DFT results

We ran DFT (r2SCAN) on In2ZnTe2S2 in P1 and found that its powder d_eff is 44.2 pm/V, its maximum second-order NLO coefficient d for co-polarized fundamental and SH waves is 75.3 pm/V and its Miller's delta is 0.178 pm/V.

We ran DFT (r2SCAN) on AlGaZnTe4 in I-4 and found that its powder d_eff is 60.8 pm/V, its maximum second-order NLO coefficient d for co-polarized fundamental and SH waves is 83.1 pm/V and its Miller's delta is 0.158 pm/V.